Calculated properties

Q: What does DFT-r2SCAN give for hexagonal GdPdCd [P-62m]?
A: The enthalpy of formation is -0.69 eV per atom.

Task: estimate the DFT-r2SCAN result for monoclinic Cr$_{7}$Ni$_{2}$Sb$_{8}$ [Cm].
Answer: enthalpy of formation -0.08 eV per atom